compound; space group; system; method; remark; result
HfTaB2; P4/mmm; N substituting for B (next to 4 Hf and 2 Ta), 1 in 16; r2SCAN; -; mean density of states in a window of roughly ±0.4 eV centred on EF 0.293 states/eV per atom
Td-tungsten telluride; -; Cl_Te defect (site 3 of 4), 1-in-16 replacement; PBE+D3(BJ); -; mean density of states in a window of roughly ±0.4 eV centred on EF 0.298 states/eV per atom
CrFe2; P-3m1; (10-10) surface, 3.4 Å film; PBEsol; doubtful; "mean density of states in a window of roughly ±0.2 eV centred on EF 1.397 states/eV per atom; spin polarization near EF 7.69 %; max. atomic spin moment ms 2.280 μB"
Pt3SnSSe7; Pm; V_Pt× defect (next to 2 S and 4 Se), relative to the pure elements, supercell of 24 atoms; PET-OMat-S (machine-learned potential); doubtful: it includes the strain energy of another functional's geometry; energy of formation 2.83 eV
MoTi3CN; Imm2; (010) face, film thickness 4.2 Å; PBEsol; -; surface energy 2.09 J/m2
Sc5YN6; P-3m1; V_N× defect (site 2 of 3), relative to the pure elements, supercell of 36 atoms; PBEsol; -; energy of formation 3.24 eV
rock-salt ZrN; Fm-3m; Sn substituting for Zr, 1 in 16; PBE; -; energy of substitution 6.01 eV
NbTaSc2O8; Immm; (001) face, film thickness 3.4 Å; PBEsol; -; "mean distance to the closest neighbouring atom 1.999 Å; z_max − z_min of the slab's atomic positions 2.492 Å; shortest interatomic contact 1.985 Å"
α-hafnium; -; (10-10) face, film thickness 8.2 Å; PBE; -; mean density of states in a window of roughly ±0.2 eV centred on EF 1.264 states/eV per atom
Cs4RbF5; C2/m; -; PET-MAD-S 1.6 (machine-learned potential); -; enthalpy of formation -2.88 eV atom⁻¹
dicalcium nitride; -; (11-20)-oriented slab, with a thickness of about 9 Å; PBEsol; -; mean density of states in a window of roughly ±0.2 eV centred on EF 0.358 states/eV per atom
δ-tungsten mononitride; P-6m2; (11-20) face, film thickness 10.0 Å; LDA; -; surface energy 2.30 J/m2